Calculated properties

Within r²SCAN molecular dynamics, one impact of a neutral 50 eV Ar atom on substrate-free graphene (θ_i = 75° from the normal, impact parameters b_1 = 1.77 Å and b_2 = 1.39 Å (both top-layer C), T_s = 0 K, depth = 0 at the topmost host atom, negative above) (remark: one trajectory, not a mean) is found to have a nearest-neighbor distance of the projectile at t = 25.9 fs of 2.60 Å, a nearest-neighbor distance of the projectile at t = 30.1 fs of 2.51 Å, a nearest-neighbor distance of the projectile at t = 50.7 fs of 2.07 Å, a nearest-neighbor distance of the projectile at t = 69.2 fs of 2.30 Å, a nearest-neighbor distance of the projectile at t = 91.2 fs of 3.10 Å and a nearest-neighbor distance of the projectile at t = 113.1 fs of 3.77 Å.

Within rev-vdW-DF2//r²SCAN+rVV10, SiH2(NEt2)2 adsorbed on hydroxylated wurtzite ZnO(0001), with 5.6 bridging OH per nm² (molecular adsorption, coverage 0.69 nm⁻²) (remark: not checked against measurements; the slab has an unscreened polarization field; a bond of the surface opens) is found to have an adsorption energy, defined as E(adsorbate/surface) − E(surface) − E(free adsorbate) of -1.56 eV.

Within HSE06 on r²SCAN geometries, a Ga atom (bonded to 5 O; 3.84 Å from the defect) at interstitial H (charge +1; as a hydroxyl; nearest metals Zn at 2.3 Å, Ga at 2.3 Å, Zn at 2.8 Å, Ga at 2.9 Å and Ga at 3.0 Å) in amorphous In-Ga-Zn oxide (In:Ga:Zn = 1:3:2) (remark: such values missed their lab check; a learned potential made the glass; includes a lasting rearrangement of the glass) is found to have a gallium-71 quadrupolar coupling C_Q of 14.4 MHz.

Within ωB97M-V//ωB97X-D3(BJ), gaseous NbCl4(NMe3) (name: tetrachloro(trimethylamine)niobium) (remark: not checked against measurements) is found to have an adiabatic ionisation energy of 7.35 eV.

Within r2SCAN meta-GGA, the 10 non-hydroxyl O atoms (those within 4 Å of the defect) at interstitial H (charge -1; as a hydroxyl; nearest metals Zn at 2.5 Å, In at 2.6 Å, In at 2.6 Å, Zn at 2.7 Å and In at 2.9 Å) in a-In-Zn-O (cation ratio In:Zn = 2:1) (remark: not checked against measurements; a learned potential made the glass; it may ionize in a larger cell; metals trap two of the electrons, and in HSE06 such forms are almost never as stable as charge +1; includes a lasting rearrangement of the glass; without the cell's charged background, about 0.2 eV higher per unit of positive charge) is found to have an initial-state contribution to the mean oxygen 1s binding-energy shift from the same atoms in the absence of the defect of 0.11 eV.

Within DD-PBE0 on HSE06 geometries, Ni replacing Ti in rutile (titanium dioxide) (charge -2, spin 1, about D2h symmetry, nucleus: Ti with 6 O at 1.87 to 2.00 Å, 3.54 Å from the atom with the most spin, mean of 4 alike) (remark: hardly checked against measurements for such a metal) is found to have an A_iso(⁴⁷Ti) of 0.34 MHz and a dipolar hyperfine constant T for ⁴⁷Ti (A∥ = a_iso + 2T) of 0.17 MHz.

Within PBEsol on HSE06 geometries, a pair made of Ti replacing Hf and C replacing O in ordered Hf0.5Zr0.5O2 [Pc] (polar orthorhombic phase, Hf and Zr in alternate (001) planes, charge +1, spin 1/2, on the O site with 2 Hf and 1 Zr at a mean 2.11 Å, about C1 symmetry, nucleus: O with 2 Zr at 2.00 to 2.08 Å and 1 Ti at 2.33 Å, 2.64 Å from the atom with the most spin) (remark: this charge is never the stable one; the sign means little, as η is near 1) is found to have a quadrupolar coupling constant χ of oxygen-17 of -1.52 MHz.

A pair made of O replacing N and Li replacing Ga in α-gallium nitride (spin magnetic moments of 1 and 0 μB in charge states 0 and -1, respectively) was studied in r2SCAN meta-GGA (remark: this method missed its lab check), where its trap level E_t − E_v (0/−1) equals 0.29 eV and its trap depth E_c − E_t (0/−1) equals 2.07 eV.

Within LAK on r²SCAN geometries, an O atom (bonded to 3 Ga at 1.82 to 1.91 Å) in amorphous-phase Ga2O3 (quenched structure 6, no defects) (remark: such values missed their lab check; a learned potential made the glass) is found to have a ¹⁷O quadrupole coupling constant (C_Q) of 5.04 MHz.

the RuH2(O)F2···SiH3F product complex formed by gas-phase ligand exchange between RuH(O)F3 and SiH4 (singlet spin state) was studied in ωB97M-V//ωB97X-D3(BJ) (remark: not checked against measurements; a species has a lower, rearranged form), where its ΔH(298 K) relative to separated reactants equals -186.7 kJ mol⁻¹.

A surface O atom (bonded to In, and to Si of the adsorbate; accepting an H bond from O; 0.6 Å above the adsorbate-free surface's top heavy atom) beside reacted SiMe3Cl (split into C3H9Si (on O) and Cl (on In)) on hydroxylated bixbyite In2O3(111), with 3.4 bridging OH per nm² (coverage 0.56 per nm²) was studied in r²SCAN+rVV10 (remark: other products may be lower), where its d(O–In) equals 2.07 Å, its O–Si(ads) bond length equals 1.64 Å and its H-to-acceptor distance in the hydrogen bond received from oxygen equals 1.51 Å.

Within ωB97M-V/SMD//B3LYP-D4, the oxidative reaction of H2O2 with the Si–H bond of the silicon model cluster SiH(SiH3)2–H in aqueous medium (1 M etchant, +2 explicit H2O, multi-step oxidation) (remark: this method missed its lab check) is found to have a relative Gibbs energy of the pre-reactive complex (25 °C, separated reactants as zero) of 29.2 kJ mol⁻¹, a Gibbs free energy of the first transition state (Si-O bond formation) relative to the separated reactants at 25 °C of 118.3 kJ mol⁻¹, a G_rel of the intermediate (adduct, 25 °C, separated reactants as reference) of 112.5 kJ mol⁻¹, a Gibbs free energy of TS2 (H–O bond formation, Si–H and O–O bond cleavage) relative to the separated reactants at 25 °C of 142.3 kJ mol⁻¹ and a Gibbs free energy change from the separated reactants to the product complex at 25 °C of -389.4 kJ mol⁻¹.

Ir replacing C in 4H-silicon carbide (4H, Ir_C(k), q = -1, Ir atom relaxed off-site) was studied in DFT (PBEsol) (remark: from a small supercell, whose images affect the defect strongly), where its Ir–Si distance for the 3 nearest Si atoms among the neighbors of Ir and of its initial site equals 2.23 Å, its Ir–Si bond-stretching force constant k (3 closest Si among the neighbours of Ir and of its original site) equals 14.8 eV/Å², its Ir–Si distance (4th nearest Si among the neighbors of Ir and of its original site) equals 2.26 Å and its stretching constant k(Ir–Si) for the 4th nearest Si among atoms neighboring Ir or its starting site equals 14.8 eV/Å².

near-interface H interstitial in HfSiO4/Si(001) (0.1 Å into the amorphous HfSiO4 from interface 2, the lower (001) face of Si against HfSiO4, bonded to 2 Si at charge +1, bonded to 1 Si at charge -1) was studied in HSE06 hybrid DFT (remark: one site in one model; a metastable level; this method missed its lab check), where its defect level for the vertical transition from charge 0 to -1, measured from the silicon valence band edge equals 1.13 eV, its relaxation energy after the vertical transition from charge 0 to -1 equals 0.44 eV, its defect level for the vertical transition from charge -1 to 0, measured from the silicon valence band edge equals 0.20 eV, its relaxation energy after the vertical transition from charge -1 to 0 equals 0.49 eV and its mass-weighted distortion ΔQ (0/-1) equals 3.8 amu^½ Å.

As replacing Se in cubic zinc selenide (q = -1, without phonon-carrier scattering) was studied in PBEsol (partly with r²SCAN force constants) + T-matrix and Boltzmann transport (remark: the same calculation in r2SCAN missed its lab check on dopants that give free carriers; the defect's scattering is probably a little low; the change in the bonds probably reaches beyond the atoms calculated), where its critical defect concentration for a 10% drop in κ_L at 300 K equals 2.6e+20 cm^-3.

Within r²SCAN on HSE06 geometries, a pair made of a Li interstitial defect and Al replacing Si in alpha-quartz silica [P3221] (charge -1, spin 1/2, about C1 symmetry, nucleus: Si with 4 O at 1.65 to 1.73 Å, with the most spin) (remark: this charge is never the stable one; the isotropic part lacks core polarization) is found to have an A_iso(²⁹Si) of -385 MHz and an anisotropic ²⁹Si hyperfine constant b (A∥ = a + 2b) of -22.9 MHz.